First-principles data

- Li2MnUCl8 in P2/m: r2SCAN+U+rVV10 shortest Li–Cl bond length 2.42 Å, shortest Mn–Cl bond length 2.45 Å, shortest U–Cl bond length 2.59 Å
- CSScY in No. 186: r²SCAN shortest Sc–C bond length 2.40 Å, shortest Y–C bond length 2.47 Å, shortest Sc–S bond length 2.69 Å
- Au4Sr3Zn4 in No. 71: r²SCAN shortest Au–Zn bond length 2.57 Å, shortest Sr–Au bond length 3.34 Å
- Mn7AuN2 in P4/mmm: r²SCAN shortest Mn–N bond length 1.99 Å, Mn–Mn nearest-neighbor distance 2.82 Å, shortest Mn–Au bond length 2.83 Å
- Br3LiNa2 in No. 12: r2SCAN+rVV10 shortest Li–Br bond length 2.78 Å, shortest Na–Br bond length 2.86 Å
- Ni5AlP2 in Immm: r²SCAN shortest Ni–P bond length 2.18 Å, shortest Ni–Al bond length 2.52 Å
- RbPbBr2Cl in I4/mcm: r2SCAN+rVV10 shortest Pb–Cl bond length 2.84 Å, shortest Pb–Br bond length 2.98 Å, shortest Rb–Br bond length 3.48 Å
- Fr2CuVS4 in Fddd: r2SCAN+rVV10 shortest V–S bond length 2.17 Å, shortest Cu–S bond length 2.28 Å, shortest Fr–S bond length 3.53 Å
- Cs2MnBr4 (cesium tetrabromomanganate(II)) in No. 62: r2SCAN+U+rVV10 shortest Mn–Br bond length 2.49 Å, shortest Cs–Br bond length 3.59 Å
- Ir2SnY2 in No. 15: r²SCAN Ir–Ir nearest-neighbor distance 2.52 Å, shortest Ir–Sn bond length 2.71 Å, shortest Y–Ir bond length 2.92 Å
- Au3TiZn5 in No. 193: r²SCAN shortest Au–Zn bond length 2.56 Å, Ti–Ti nearest-neighbor distance 2.72 Å, Zn–Zn nearest-neighbor distance 2.72 Å
- GeNa2O6Po in No. 163: r²SCAN shortest Ge–O bond length 1.91 Å, shortest Po–O bond length 2.06 Å, shortest Na–O bond length 2.31 Å
- Rb2KZnBr5 in I4/mcm: r2SCAN+rVV10 shortest Zn–Br bond length 2.39 Å, shortest Rb–Br bond length 3.35 Å, shortest K–Br bond length 3.69 Å
- La8CoNi2 in C2/m: r²SCAN shortest La–Co bond length 2.61 Å, shortest La–Ni bond length 2.83 Å
- C11H14N2O6S in No. 4: r2SCAN+rVV10 shortest H–N bond length 1.01 Å, shortest H–O bond length 1.02 Å, shortest C–H bond length 1.08 Å, shortest C–O bond length 1.22 Å, C–C nearest-neighbor distance 1.38 Å, shortest O–S bond length 1.44 Å
- GaTeSe2 in P1: r2SCAN+rVV10 shortest Ga–Se bond length 2.32 Å, shortest Te–Se bond length 2.57 Å
- Ba3O7Pu2 in No. 12: r2SCAN+U shortest Pu–O bond length 2.21 Å, shortest Ba–O bond length 2.53 Å
- AuGe4Rh2 in No. 166: r²SCAN shortest Rh–Ge bond length 2.49 Å, shortest Rh–Au bond length 2.72 Å
- AgAl7 in No. 69: r²SCAN Al–Al nearest-neighbor distance 2.79 Å, shortest Ag–Al bond length 2.83 Å
- MgNbSc in No. 129: r²SCAN Nb–Nb nearest-neighbor distance 2.76 Å, shortest Sc–Nb bond length 3.02 Å, Mg–Mg nearest-neighbor distance 3.06 Å
- BaMgO2 in No. 129: r²SCAN shortest Mg–O bond length 2.03 Å, shortest Ba–O bond length 2.64 Å
- Pb5Cu(SeO3)4Cl4 in C2/c: r²SCAN shortest Se–O bond length 1.68 Å, shortest Cu–O bond length 1.99 Å, shortest Pb–O bond length 2.46 Å, shortest Cu–Cl bond length 2.69 Å, shortest Pb–Cl bond length 2.93 Å
- GaLa3NiS7 in No. 173: r²SCAN shortest Ga–S bond length 2.24 Å, shortest Ni–S bond length 2.46 Å, shortest La–S bond length 2.89 Å
- Mg2NbNi9 in No. 123: r²SCAN shortest Mg–Ni bond length 2.54 Å, shortest Nb–Ni bond length 2.54 Å, Ni–Ni nearest-neighbor distance 2.54 Å
- ordered RbYTe1.5S0.5 in No. 156: r2SCAN+rVV10 shortest Y–S bond length 2.84 Å, shortest Y–Te bond length 3.07 Å, shortest Rb–S bond length 3.40 Å, shortest Rb–Te bond length 3.58 Å
- GaNa2NiO4 in No. 10: r2SCAN+U shortest Ni–O bond length 1.93 Å, shortest Ga–O bond length 1.97 Å, shortest Na–O bond length 2.31 Å
- Ba3Y2ReO9 in P-3m1: r²SCAN shortest Re–O bond length 1.92 Å, shortest Y–O bond length 2.15 Å, shortest Ba–O bond length 2.90 Å
- BaFH3Mg in No. 63: r²SCAN shortest Mg–H bond length 1.87 Å, shortest Mg–F bond length 2.09 Å, shortest Ba–H bond length 2.65 Å
- AlCa3Zn3 in No. 63: r²SCAN Zn–Zn nearest-neighbor distance 2.60 Å, shortest Zn–Al bond length 2.62 Å, shortest Ca–Zn bond length 3.08 Å
- ClGdH2O2 in No. 62: r2SCAN+rVV10 shortest O–H bond length 0.97 Å, shortest Gd–O bond length 2.35 Å, shortest H–Cl bond length 2.45 Å
- double perovskite barium lutetium tantalate: r²SCAN shortest Ta–O bond length 2.00 Å, shortest Lu–O bond length 2.20 Å, shortest Ba–O bond length 2.97 Å
- Br5LiRb2Tl in No. 36: r2SCAN+rVV10 shortest Li–Br bond length 2.44 Å, shortest Tl–Br bond length 2.86 Å, shortest Rb–Br bond length 3.33 Å